Simulation summary

We ran r2SCAN+rVV10//rev-vdW-DF2 on the step in which adsorbed Mo(OH)F₄ and adsorbed H react to give adsorbed MoF₄ and adsorbed H₂O on Mo(110) (remark: this method puts whole depositions too far uphill) and found that its ΔE of reaction with adsorbates at infinite separation is 1.02 eV.

We ran r2SCAN+rVV10//rev-vdW-DF2 on the step in which adsorbed CH₃C(O)CHCHC(CC)CC and adsorbed O react to give adsorbed CH₂C(O)CHCHC(CC)CC and adsorbed OH on Ru(10-11) (remark: not checked against measurements) and found that its ΔE of reaction with adsorbates at infinite separation is -0.05 eV.